Task: estimate the hybrid DFT (HSE06) result for a substitutional Sr impurity at the Ga site (Sr(Ga)) in monoclinic gallium(III) oxide (charge +1, spin 1, on the Ga site with 6 O at a mean 2.00 Å, about Cs symmetry, nucleus: Ga with 6 O at 1.93 to 2.08 Å, 4.11 Å from the atom with the most spin, mean of 2 alike) (remark: a lower, rearranged state exists; the isotropic part lacks core polarization).
Answer: principal value of A(⁶⁹Ga) closest to zero -13.7 MHz, ⁶⁹Ga principal hyperfine coupling constant (second largest in magnitude) -17.0 MHz and ⁶⁹Ga principal hyperfine coupling constant (largest in magnitude) -17.2 MHz

Task: estimate the hybrid DFT (HSE06) result for a substitutional Pt impurity at the Ga site (Pt(Ga)) in wurtzite gallium nitride (charge +1, spin 1, about Cs symmetry, nucleus: Ga with 4 N at 1.93 to 1.99 Å, 3.24 Å from the atom with the most spin, mean of 2 alike) (remark: the ground state is unsure; the isotropic part lacks core polarization).
Answer: principal value of A(⁶⁹Ga) closest to zero 9.51 MHz, ⁶⁹Ga principal hyperfine coupling constant (second largest in magnitude) 10.1 MHz and ⁶⁹Ga principal hyperfine coupling constant (largest in magnitude) 15.7 MHz